formula  symmetry  method  result
FeF3  C2  r2SCAN+U  shear modulus 29 GPa; Young's modulus 61 GPa
Au2SbSe3  Pbcm  r2SCAN+rVV10  theoretical band gap 0.75 eV
(102)-oriented ScAsS surface  Pnma  r²SCAN  surface energy 0.76 J/m2
In2Ge3N4  C2/m  r²SCAN  density 6.07 g/cm³; energy above competing phases 32 meV/atom; cohesive energy 4.05 eV/atom; states at Fermi level 0.10 per eV per atom